Computed values

formula; symmetry; system; functional; remark; result
ordered HfPtCuIn0.5Al0.5; P-4m2; -; r2SCAN; -; "modulus of rigidity 40.6 GPa; Young's modulus E 113 GPa; Poisson's ratio (μ) 0.39; density 12.9 g/cm^3; bulk modulus of elasticity 168 GPa; elastic anisotropy index Aᵁ 2.6"
InPd4SnY2; P-3m1; -; r2SCAN; -; "real part of the dielectric function at 633 nm -5.1; Im(ε) at 633 nm 6.8"
In3MgSn; P2_1/c; 119Sn nuclear gamma resonance (NGR) spectrum; r2SCAN; -; "isomer shift at Sn nuclei (CaSnO3 or SnO2 standard) 2.58 mm/s; quadrupole splitting (QS) at the Sn site -1.11 mm/s; electric field gradient Vzz at Sn 11.8 ×10²¹ V/m²; quadrupole asymmetry parameter for tin 0.93"
Bi2Pd3Sb; Cmcm; -; r2SCAN; -; K0 105 GPa
Ir3Ti4V; Pmmm; -; r2SCAN; -; "shortest Ti–V bond length 2.61 Å; shortest Ti–Ir bond length 2.65 Å"
AuSbTe2; R-3m; -; r²SCAN+rVV10; metallic, and in good metals electrons carry most of the heat; "bulk-to-shear modulus ratio 2.97; longitudinal wave velocity 3.42 km s⁻¹; vt 1.65 km s⁻¹; mean sound velocity vm 1.85 km s⁻¹; Debye temp. 184 K; amorphous limit of the lattice thermal conductivity 0.42 W/(m K)"
Cr4GeTe8; F-43m; -; r²SCAN+rVV10; -; "single-crystal elastic constant C11 59.4 GPa; single-crystal elastic constant C12 32.2 GPa; single-crystal elastic constant C44 18.5 GPa"
In2K3O6Y; C2/m; -; r²SCAN shifted to the HSE06 gap; -; "RI (long-wavelength limit) 1.85; high-frequency dielectric constant ε∞ 3.41; optical constant n at 589 nm 1.88; static electronic birefringence 0.070; birefringence at 589 nm 0.077; Abbe no. 33"
Nd3Pt2; R-3; -; r2SCAN; -; "Nd 5d electron count per atom (filled states) 2.1; occupied Nd 5d band centre relative to EF -2.26 eV; Pt 5d electron count per atom (filled states) 9.0; occupied Pt 5d band centre relative to EF -3.55 eV"
Cs2SeCl2F4; I4/mmm; -; r²SCAN + SOC; -; "magnitude of the valence-band spin splitting 0.00 meV; valence-band linear Rashba/Dresselhaus spin-splitting coefficient 0.00 eV Å; SOC-induced conduction-band spin splitting 0.00 meV; conduction band spin splitting parameter αc 0.00 eV Å"
CFe2Si2Y2; C2/m; -; r2SCAN; -; "Y 4d electron count per atom (filled states) 2.1; Fe 3d electron count per atom (filled states) 6.9; occupied Fe 3d band centre relative to EF -2.39 eV; Si 3p electron count per atom (filled states) 3.0; occupied Si 3p band centre relative to EF -3.15 eV; C 2p electron count per atom (filled states) 3.3"
AlCuSc2; Amm2; -; r2SCAN; -; "volume-normalised absorption cross-section of a small spherical particle in water over 400–700 nm 25 μm²/μm³; volume-normalised absorption cross-section of a small spherical particle in water over 700–1350 nm 5.4 μm²/μm³"
Al5Ga2; R-3m; -; r2SCAN; -; "hyperbolic window width 0.00 eV; average interband contribution to Im(ε) in the 800–2500 nm range 77"
CoCuSc; Imma; -; r2SCAN; -; "ωp 3.55 eV; root-mean-square Fermi velocity 3.81 ×10⁵ m/s; electrical resistivity times electron MFP 15.6 ×10⁻¹⁶ Ω m²; lowest free-carrier plasma energy 3.41 eV; maximum plasma energy ħω_p 3.62 eV; electrical resistivity times electron mean free path (ρ·λ) for transport along the best axis 15.1 ×10⁻¹⁶ Ω m²"
C8H8DyNO9; P-1; -; r²SCAN+rVV10; -; "hole eff. mass (2° from a) 6.9 m_0; hole effective mass at 11° from the b axis 37 m_0"
NaPt(SO4)2; C2/m; -; HSE06; -; calculated smallest direct gap 2.78 eV
Ca2Cd2KSb3; Pnma; -; r²SCAN+rVV10; -; "effective mass of holes in the b direction 0.33 m_0; hole eff. mass (a direction) 0.53 m_0; mh* along c 0.74 m_0"
LaNb2Ru2; I4/mmm; -; r2SCAN; -; average volume per atom 20.9 Å³/atom
TbPt2Ge2; P4/nmm; -; r2SCAN; -; "Ge 4p electron count per atom (filled states) 2.9; occupied Ge 4p band centre relative to EF -4.22 eV"
As4Sc3Y; Cmmm; -; r2SCAN; -; average interband contribution to Im(ε) in the 800–2500 nm range 7.4
Ta4TiW5; P4/mmm; -; r2SCAN; -; "spectral reflectance R(λ) at 450 nm 48 %; spectral reflectance R(λ) at 550 nm 47 %; spectral reflectance R(λ) at 633 nm 52 %; spectral reflectance R(λ) at 650 nm 53 %"
LaPd2Sn; P6_3/mmc; -; r2SCAN; -; "average Bader volume of La 21.8 Å^3; average Bader volume of Pd 21.7 Å^3; average Bader volume of Sn 23.9 Å^3"
K2MoO8PSm; Ibca; -; r2SCAN; -; "hole eff. mass (a direction) 1.8 m_0; effective mass of holes in the b direction 5.8 m_0"
HfNbMo6; Amm2; -; r2SCAN; -; "volume-normalised absorption cross-section of a small spherical particle in water over 400–700 nm 11 μm²/μm³; volume-normalised absorption cross-section of a small spherical particle in water over 700–1350 nm 3.6 μm²/μm³"